rev-vdW-DF2//r2SCAN+rVV10 gives the reaction BH3(g) → BH2* + H* (dissociative adsorption) at the two atoms of one dimer (bare Si and bare Si) on otherwise Br-covered Si(001)-2×1 (2.36 nm² cell) (remark: not checked against measurements) an energy change on going from the separated reactants to the product of -2.09 eV.
r2SCAN ΔSCF on r2SCAN+rVV10 geometries predicts that a surface Ga atom (bonded to 3 O, and to O of the adsorbate; 1.1 Å below the adsorbate-free surface's top heavy atom) beside the adsorbed product of the step O-AlMe(OiPr)* + H2O → O-Al(OH)(OiPr)* + CH4 (earlier: AlMe2(OiPr) monomer binds at O-H and loses Me as CH4) on amorphous InGaZnO4 with 6.9 OH per nm² (coverage 0.86 per nm²) (remark: its lab check passed, but had no case like this; one small patch, and a learned potential made the glass; the surface is metastable, as it has a lower form; the product may have lower forms) has a binding energy offset of the gallium 2p3/2 photoemission peak from the substrate's own peak of 0.83 eV, a Ga 2p3/2 CLS in the initial-state approximation, relative to the substrate peak of 0.40 eV and a core-hole screening contribution to the Ga 2p3/2 BE shift relative to the substrate signal of 0.43 eV.
r2SCAN+rVV10 gives the reaction O-H* + Ru(EtCp)(dmpd) → O-Ru(dmpd)* + EtCpH (Ru(EtCp)(dmpd) = (2,4-dimethylpentadienyl)(ethylcyclopentadienyl)ruthenium) on methylated amorphous SiO2 (a model of SiOCH), with 2.8 Si-CH3 and 1.4 OH per nm² (1.45 nm² cell) (remark: one patch of a glass that a learned potential made; the slab may have a lower form) a Bader net atomic charge of the reacting O at the saddle point of -1.57 e, a Bader net atomic charge of the reacting H at the saddle point of 0.21 e and a Bader net atomic charge of the reacting Ru at the saddle point of 0.82 e.
r2SCAN+rVV10 gives rutile TiO₂ codoped with 1 Al_Ti and 1 Ta_Ti per 8 f.u. (lowest arrangement found, (001) film at +2% biaxial strain, space group Cm, the ideal rutile cell's axes a ≤ b) (remark: not checked against measurements; the cell is polar, so this may be a frozen ferroelectric's response; undoped rutile TiO2 comes out much too soft; includes local shifts around the defects) a P_ionic from formal oxidation states of 5.9 μC/cm².